Simulation summary

When Au [Fm$\bar{3}$m, No. 225] is calculated with r2SCAN, the shear modulus is 19 GPa and the Young's modulus is 53 GPa. In experiments on Au (Fm-3m), the shear modulus is 28 GPa (fcc, 293 K) and the Young's modulus is 78 GPa (fcc). We ran r2SCAN on Mg$_4$B$_6$O$_{12}$S [I$\bar{4}$3m, No. 217] and found that its shear modulus is 79 GPa and its Young's modulus is 206 GPa. We ran r2SCAN+rVV10 on CuGeAsTe [P2$_1$/c, No. 14] and found that its shear modulus is 12 GPa and its Young's modulus is 32 GPa. When Be$_8$BaAs$_2$P$_4$ [I$\bar{4}$m2, No. 119] is calculated with r2SCAN+rVV10, the shear modulus is 67 GPa and the Young's modulus is 159 GPa. We ran r2SCAN on InSc$_4$CdO$_8$ [F$\bar{4}$3m, No. 216] and found that its shear modulus is 48 GPa and its Young's modulus is 131 GPa. When Rb2PdSnTe4 [I4/mcm] is calculated with r2SCAN+rVV10, the shear modulus is 12 GPa and the Young's modulus is 29 GPa. When MnBeB3 [Cm] is calculated with r2SCAN, the shear modulus is 202 GPa and the Young's modulus is 475 GPa. When CuLuO$_3$ [Pnma, No. 62] is calculated with r2SCAN+U, the shear modulus is 70 GPa and the Young's modulus is 183 GPa. We ran r2SCAN on Na7CN2 [C2/m] and found that its shear modulus is 8 GPa and its Young's modulus is 19 GPa. We ran r2SCAN+U on CuNaO$_2$ [Pnnm, No. 58] and found that its shear modulus is 39 GPa and its Young's modulus is 99 GPa. When ReWCaKO$_8$ [I$\bar{4}$, No. 82] is calculated with r2SCAN, the shear modulus is 24 GPa and the Young's modulus is 61 GPa. When AlPd$_3$Ca$_3$ [Cmcm, No. 63] is calculated with r2SCAN, the shear modulus is 25 GPa and the Young's modulus is 65 GPa. When ZrZn$_3$Sb$_8$O$_{17}$ [P1, No. 1] is calculated with r2SCAN+rVV10, the shear modulus is 27 GPa and the Young's modulus is 70 GPa. We ran r2SCAN+U on W2O5 [C2/c] and found that its shear modulus is 75 GPa and its Young's modulus is 193 GPa. When half-Heusler CuMgSb is calculated with r2SCAN+rVV10, the shear modulus is 45 GPa and the Young's modulus is 113 GPa. When Al$_2$W$_3$P$_2$O$_8$S$_6$ [P321, No. 150] is calculated with r2SCAN+rVV10, the shear modulus is 33 GPa and the Young's modulus is 84 GPa. We ran r2SCAN on Mg$_2$SrN$_2$ [P$\bar{3}$m1, No. 164] and found that its shear modulus is 77 GPa and its Young's modulus is 185 GPa. We ran r2SCAN on Ag2HgAsP [Cmc21] and found that its shear modulus is 12 GPa and its Young's modulus is 34 GPa. When Au$_2$MgO$_4$ [P2$_1$/c, No. 14] is calculated with r2SCAN, the shear modulus is 56 GPa and the Young's modulus is 145 GPa. We ran r2SCAN+U on TaTi$_2$Cu$_4$BiO$_{12}$ [P1, No. 1] and found that its shear modulus is 78 GPa and its Young's modulus is 204 GPa. We ran r2SCAN on CaHfH4 [I41/amd] and found that its shear modulus is 57 GPa and its Young's modulus is 142 GPa. When AlN [Pnnm, No. 58] is calculated with r2SCAN, the shear modulus is 126 GPa and the Young's modulus is 314 GPa. Measurements on AlN (P63mc) find a shear modulus of 130.8 GPa and a Young's modulus of 300 GPa (ceramic, 95% purity, zero open porosity). When ScCaSrN$_2$ [P3m1, No. 156] is calculated with r2SCAN, the shear modulus is 20 GPa and the Young's modulus is 53 GPa. When InLaSb$_2$ [Pnma, No. 62] is calculated with r2SCAN, the shear modulus is 32 GPa and the Young's modulus is 80 GPa. We ran r2SCAN on Al$_3$MgON$_3$ [Pmn2$_1$, No. 31] and found that its shear modulus is 100 GPa and its Young's modulus is 253 GPa. We ran r2SCAN on VO [R$\bar{3}$, No. 148] and found that its shear modulus is 101 GPa and its Young's modulus is 249 GPa. When cubic Al$_3$Ti is calculated with r2SCAN, the shear modulus is 79 GPa and the Young's modulus is 192 GPa. Measurements on Al3Ti (tI8, I4/mmm) find a shear modulus of 93 GPa (polycrystal, average of single-crystal constants). Measurements on Al3Ti (I4/mmm) find a Young's modulus of 220 GPa (nanoindentation). When Na2MgSn [P63/mmc] is calculated with r2SCAN, the shear modulus is 21 GPa and the Young's modulus is 50 GPa. When SnGeAs$_2$ [R3m, No. 160] is calculated with r2SCAN+rVV10, the shear modulus is 22 GPa and the Young's modulus is 54 GPa. When TiVB4 [P6/mmm] is calculated with r2SCAN, the shear modulus is 263 GPa and the Young's modulus is 599 GPa. When Sc3MgB8 [P6/mmm] is calculated with r2SCAN, the shear modulus is 185 GPa and the Young's modulus is 416 GPa. When m-ZrO$_2$ is calculated with r2SCAN+rVV10, the shear modulus is 93 GPa and the Young's modulus is 237 GPa. In the lab, it shows a shear modulus of 97 GPa (monoclinic, polycrystal, extrapolated to zero porosity) and a Young's modulus of 240 GPa (monoclinic, ceramic).